Compound	Symmetry	System	Functional	Remark	Result	expt.
ZrNbRe2	P4/mmm	-	HSEsol	-	lowest optical phonon at the zone centre (negative if imaginary) 129.9 cm⁻¹	-
SnPbGe3Si3	Pm	-1% biaxial strain in the (001) plane	DFT (r2SCAN)	-	longest distance from Pb to its first shell of neighbours 2.816 Å; strain normal to the (001) plane 0.523 %	-
Ti3Ru	Fm-3m	-	hybrid DFT (HSE06)	doubtful: the cells may be in different spin or electronic states, so their differences needn't come from the stated change	volume 15 Å³ per atom	-
BaCa3Se4	P4/mmm	-	hybrid DFT (HSE06)	-	calculated smallest direct gap 2.878 eV	-
ScGa4N5	I-4m2	-	MS0	-	hole mass (harmonic mean over directions) 0.732 m_e	-
Ca2PdAu	Fm-3m	+1% biaxial strain in the (110) plane	DFT-PBEsol	-	volume 22 Å³ per atom	-
Pb4Ge3Sn	P3m1	-	DFT-PBEsol	-	density of states within about 0.2 eV of the Fermi level 0.297 states/eV per atom	-
AlB2N2P	I-4m2	at 10 GPa	hybrid DFT (HSE06)	-	calculated band gap 2.0 eV	-
Hf2N2O	I4/mmm	-	PET-OMAD-S (machine-learned potential)	-	shear modulus (Hill average) 41.15 GPa; Young's modulus (Hill average) 114.0 GPa; elastic constant C11 205.0 GPa; elastic constant C12 143.0 GPa; elastic constant C13 134.7 GPa; elastic constant C33 270.0 GPa	-
InAl3Sb4	P3m1	+3% biaxial strain in the (11-20) plane	hybrid DFT (HSE06)	-	calculated band gap 0.9 eV	-
WIrTiAl	F-43m	-	OFR2	-	net moment 0.3 μB per atom	-
MgHf3ZrZn	I4/mmm	-	DFT (r2SCAN)	-	energy of formation -0.1 eV per atom	-
HfZrNb2Si2	I4mm	-	DFT (r2SCAN)	-	volume 18 Å³ per atom	-
ZrTi3C2S2	P3m1	-	DFT-PBEsol	without LO-TO splitting	top optical phonon 617 cm⁻¹	-
Ga2Te3	I41md	-	r2SCAN+D3(BJ)	-	calculated band gap 1.3 eV	Ga2Te3 (defect zincblende, F-43m): band gap = 1.35 eV
InAlSb2	P-4m2	+1.6% biaxial strain in the (001) plane	PET-MAD-S 1.6+D3(BJ) (machine-learned potential)	-	volume 32 Å³ per atom	-
InSbTeSSe	Pm	-	optB88-vdW	-	hole mass (harmonic mean over directions) 0.466 m_e; highest zone-centre vibration of the computed cell 290.7 cm⁻¹	-
GaAl2BN4	I-4	at 6 GPa	rSCAN	-	calculated smallest direct gap 3.736 eV	-
digallium pentatelluride	C2/m	-	MGGAC	-	mean electron mass 0.41 electron masses	-
La2GeMoO8	I-4	+2.4% biaxial strain in the (001) plane	DFT (r2SCAN)	-	energy relative to the unstrained cell 10.73 meV/atom; mean in-plane stress, positive in tension 5.070 GPa	-
Sc2TiZnC	P4/mmm	-	hybrid DFT (HSE06)	-	elastic constant C33 268.6 GPa; elastic constant C44 98.44 GPa; Poisson's ratio (Hill average) 0.180; longitudinal speed of sound in a polycrystal 7.596 km/s; transverse speed of sound in a polycrystal 4.747 km/s; elastic Debye temperature 608.8 K	-
CsRb2NbSe3Te	Cm	-	DFT (r2SCAN)	-	hole mass (harmonic mean over directions) 1.868 m_e; highest zone-centre vibration of the computed cell 319.5 cm⁻¹	-
AgHg2GaS4	I-42m	-	r2SCAN+D3(BJ)	-	volume 23 Å³ per atom	-
TiAg3	P63/mmc	+1% biaxial strain in the (0001) plane	MACE-MPA-0 (machine-learned potential)	without LO-TO splitting	top optical phonon 186 cm⁻¹	-